## CH3-terminated α-cristobalite SiO2(101) (4.9 Si-CH3/nm²), F atom (bonded to Si of the surface) of reacted ClF3 (split into ClF (with no bond to the surface), CH3F (with CH3 from the slab, with no bond to the surface) and F (on Si)), coverage 0.61 per nm²
r2SCAN+rVV10 results
remark: other products may be lower
length of the F-Si bond to the substrate: 1.61 Å
z − z(top heavy atom of the adsorbate-free surface): -0.8 Å

## diamond cubic silicon [Fd-3m, No. 227], (Ga_Si–F_i) defect complex, charge 0, C1 symmetry
RPBE at r2SCAN's lattice results
F-Si bond distance at the defect in the 64-site cell with one k-point: 1.683 Å

## 4H-silicon carbide, (F_C–V_Si) defect complex, 4H polytype, charge -3, C1 symmetry
RPBE at r2SCAN's lattice results
F–Si bond length at the defect: 1.648 Å